Computed values

hydroxylated monoclinic ZrO2(-111), with 4.5 bridging OH per nm², surface Zr atom (bonded to 6 O, and to N of the adsorbate; 1.3 Å below the adsorbate-free surface's top heavy atom) beside intact adsorbed SiH(NMe2)3, coverage 0.75 per nm² by r2SCAN on r2SCAN+rVV10 geometries (remark: a bond of the surface opens) → Bader charge of Zr (ground state) 2.65 e, Bader charge of Zr (with the core hole, counting its charge) 2.67 e
pristine p(2×2)-reconstructed Ge(100) with buckled dimers, Zr atom (in Cl3Zr; bonded to 3 Cl, and to 3 Ge of the surface) of the adsorbed product of the step ZrCl4 → ZrCl3* + Cl*, surface concentration Γ = 0.78 nm⁻² by r2SCAN on r2SCAN+rVV10 geometries (remark: the product may have lower forms; less sure, as electrons probably drifted into a level that the hole pulls down) → Bader charge of Zr (with the core hole, counting its charge) 1.70 e, adsorbate's gain of Bader electrons with the core hole (which overstates the charge transfer) 0.88